HSE06 on r²SCAN geometries predicts that a Zn atom (bonded to 4 O at 1.89 to 2.22 Å) in low-density a-InGaZnO4 (ρ = 5.24 g/cm³) (quenched, defect-free, sample ID 3) (remark: such values missed their lab check; a learned potential made the glass) has a ⁶⁷Zn NQCC (C_Q) of 37.1 MHz.
r²SCAN predicts that a Zn atom (bonded to 4 O; 3.50 Å from the defect) at an O vacancy (charge 0; the missing O was bonded to 1 In and 2 Ga; nearest metals Ga at 1.2 Å, In at 1.9 Å, Ga at 2.1 Å, Ga at 3.3 Å and Zn at 3.4 Å) in amorphous In-Ga-Zn-O (In:Ga:Zn = 2:1:2) (remark: such values missed their lab check; a learned potential made the glass; it may ionize in a larger cell) has a ⁶⁷Zn NQCC (C_Q) of 15.6 MHz and a ηQ of 0.37.
LAK on r²SCAN geometries gives a Zn atom (bonded to 4 O; 3.43 Å from the defect) at interstitial H (charge -1; as a hydroxyl; nearest metals Zn at 2.4 Å, Zn at 2.4 Å, Zn at 2.5 Å, In at 2.7 Å and In at 3.0 Å) in amorphous ternary oxide containing indium and zinc in a mole ratio of 1 to 1 (remark: such values missed their lab check; a learned potential made the glass; it may ionize in a larger cell; metals trap two of the electrons, and in HSE06 such forms are almost never as stable as charge +1) a ⁶⁷Zn NQCC (C_Q) of 31.8 MHz.
r²SCAN with semicore states predicts that a Zn atom (bonded to 5 O at 1.95 to 2.23 Å) in amorphous In-Ga-Zn-O (In:Ga:Zn = 3:1:2) (quenched, defect-free, sample ID 7) (remark: such values missed their lab check; a learned potential made the glass) has a ⁶⁷Zn NQCC (C_Q) of 26.7 MHz.
r²SCAN gives a Zn atom (bonded to 5 O at 1.94 to 2.45 Å) in amorphous ternary oxide containing gallium and zinc in a mole ratio of 1 to 2 (quenched, defect-free, sample ID 1) (remark: such values missed their lab check; a learned potential made the glass) a ⁶⁷Zn NQCC (C_Q) of -13.7 MHz and a ηQ of 0.58.
HSE06 on r²SCAN geometries predicts that a Zn atom (bonded to 5 O; to 4 O without the defect; 3.64 Å from the defect) at an O vacancy (charge +2; the missing O was bonded to 1 In and 3 Zn; nearest metals In at 1.6 Å, Zn at 2.5 Å, Zn at 2.5 Å, Zn at 2.7 Å and Ga at 3.0 Å) in amorphous In-Ga-Zn oxide (In:Ga:Zn = 1:1:4) (remark: such values missed their lab check; a learned potential made the glass; the sign means little, as η is near 1) has a ⁶⁷Zn NQCC (C_Q) of 18.7 MHz.
r²SCAN predicts that a Zn atom (bonded to 4 O; 2.96 Å from the defect) at interstitial H (charge +1; as a hydroxyl; nearest metals Zn at 2.6 Å, Zn at 2.7 Å, Zn at 2.8 Å, Zn at 3.0 Å and Zn at 3.0 Å) in amorphous Ga-Zn oxide (Ga:Zn = 1:5) (remark: such values missed their lab check; a learned potential made the glass; includes a lasting rearrangement of the glass) has a ⁶⁷Zn NQCC (C_Q) of 18.8 MHz and a ηQ of 0.07.
HSE06 on r²SCAN geometries gives a Zn atom (bonded to 4 O; to 5 O without the defect; 3.08 Å from the defect) at interstitial H (charge -1; as a hydroxyl; nearest metals In at 2.5 Å, In at 2.6 Å, Zn at 2.6 Å, Zn at 2.8 Å and In at 2.9 Å) in amorphous In-Ga-Zn-O (In:Ga:Zn = 1:1:2) (remark: such values missed their lab check; a learned potential made the glass; metals trap two of the electrons, and in HSE06 such forms are almost never as stable as charge +1) a ⁶⁷Zn NQCC (C_Q) of 14.0 MHz.
HSE06 on r²SCAN geometries gives a Zn atom (bonded to 4 O; 3.54 Å from the defect) at an O vacancy (charge 0; the missing O was bonded to 1 Ga and 3 Zn; nearest metals Zn at 1.5 Å, Zn at 1.6 Å, Zn at 1.9 Å, Ga at 2.6 Å and Zn at 3.1 Å) in amorphous In-Ga-Zn-O (In:Ga:Zn = 1:3:6) (remark: such values missed their lab check; a learned potential made the glass; includes a lasting rearrangement of the glass) a ⁶⁷Zn NQCC (C_Q) of 16.0 MHz.
r²SCAN predicts that a Zn atom (bonded to 4 O; 3.24 Å from the defect) at an O vacancy (charge +2; the missing O was bonded to 4 In; nearest metals In at 1.7 Å, In at 2.1 Å, In at 2.3 Å, In at 2.5 Å and Zn at 3.2 Å) in amorphous In-Ga-Zn-O (In:Ga:Zn = 5:1:6) (remark: such values missed their lab check; a learned potential made the glass; includes a lasting rearrangement of the glass) has a ⁶⁷Zn NQCC (C_Q) of 43.1 MHz and a ηQ of 0.40.
HSE06 on r²SCAN geometries gives a Zn atom (bonded to 4 O; 3.77 Å from the defect) at an O vacancy (charge 0; the missing O was bonded to 1 In, 1 Ga and 1 Zn; nearest metals Ga at 1.6 Å, Zn at 1.8 Å, In at 2.0 Å, Zn at 3.4 Å and Ga at 3.5 Å) in amorphous In-Ga-Zn-O (In:Ga:Zn = 1:2:1) (remark: such values missed their lab check; a learned potential made the glass) a ⁶⁷Zn NQCC (C_Q) of 20.0 MHz.
HSE06 on r²SCAN geometries gives a Zn atom (bonded to 4 O and 1 H; to 4 O without the defect; 1.89 Å from the defect) at interstitial H (charge -1; as H on metal; nearest metals Zn at 1.7 Å, Zn at 1.9 Å, Ga at 2.4 Å, Ga at 3.2 Å and Zn at 3.3 Å) in amorphous ternary oxide containing gallium and zinc in a mole ratio of 1 to 1 (remark: such values missed their lab check; a learned potential made the glass; usually not the lowest form at this charge) a ⁶⁷Zn NQCC (C_Q) of -16.6 MHz.